{"formula": "GaS", "sg": "P63mc", "xc": "PBE+D3(BJ)", "direction-averaged hole mass m_h (harmonic mean) [m_0]": 0.404}
{"formula": "rocksalt MgS", "case": "P = 10 GPa", "xc": "GGA-PBE", "average ε_∞": 5.399, "polarization-averaged long-wavelength refractive index": 2.324, "signed birefringence (n_ε − n_ω)": 0.000, "experiment": "MgS (Fm-3m) at ambient pressure: refractive index = 2.268 (at 589 nm, 298 K); MgS (rock-salt, Fm-3m) at ambient pressure: electronic permittivity = 5.11"}
{"formula": "Rb2Cs2PBr", "sg": "R-3m", "xc": "DFT-LDA", "lowest Γ-point phonon frequency excluding acoustic modes (imaginary reported as negative) [cm⁻¹]": 31.94}
{"formula": "Al4Se3S", "sg": "P3m1", "xc": "PET-OMAD-S+D3(BJ) (machine-learned potential)", "lowest Γ-point phonon frequency excluding acoustic modes (imaginary reported as negative) [cm⁻¹]": 30.67}
{"formula": "Zn4GeSiO8", "sg": "I-4", "xc": "SevenNet-l3i5 (machine-learned potential)", "G_VRH [GPa]": 41.78, "Young's modulus (Voigt–Reuss–Hill average) [GPa]": 112.8, "elastic stiffness constant C11 [GPa]": 156.7, "elastic stiffness constant C12 [GPa]": 109.9, "elastic stiffness constant C13 [GPa]": 107.3, "elastic stiffness constant C33 [GPa]": 165.5}
{"formula": "Al3V3As8", "sg": "P-6", "xc": "GGA-PBEsol", "volume [Å³ per atom]": 22.5}
{"formula": "CuPt-ordered In2PAs", "sg": "R3m", "case": "+3% biaxial strain in the (10-10) plane", "xc": "r²SCAN", "(10-10) out-of-plane strain [%]": -2.075}
{"formula": "YRu2RhSi2", "sg": "Cmmm", "xc": "GGA-PBEsol", "N(E) within ~0.2 eV of E_F [states/eV per atom]": 0.661}
{"formula": "V5B2Si", "sg": "I4/mcm", "case": "+2% biaxial strain in the (001) plane", "xc": "r²SCAN", "unit cell dimension a [angstrom]": 5.873, "lattice parameter c [angstrom]": 10.60, "density ρ [g/cm3]": 5.533, "average nearest-neighbor distance [angstrom]": 2.203, "shortest V–neighbor distance in the first coordination shell [angstrom]": 2.241, "distance from V to its farthest first-shell neighbor [angstrom]": 2.649, "experiment": "unstrained V5B2Si (T2, I4/mcm): a = 5.81, c = 10.79 Å (X-ray powder diffraction)"}
{"formula": "Al2PBi", "sg": "R-3m", "xc": "SevenNet-l3i5 (machine-learned potential)", "bulk modulus K [GPa]": 67}
{"formula": "AsSb", "sg": "P4/mmm", "xc": "r2SCAN+rVV10", "N(E) within ~0.2 eV of E_F [states/eV per atom]": 0.450}
{"formula": "Sn3Sb4", "sg": "P63/m", "xc": "PET-MAD-S 1.6 (machine-learned potential)", "elastic stiffness constant C44 [GPa]": 7.68}